DFT results

We ran HSE06 on LaBiO4 (P21/c) (remark: doubtful) and found that its computed widest gap near the Fermi level is 2.400 eV.

When Cd substituting for Hg (site 2 of 3) in MgHg3Te4 (R3m) (16.7% Cd) is calculated with HISS, the computed widest gap near the Fermi level is 0.870 eV and the computed gap between filled and empty levels is 0.870 eV.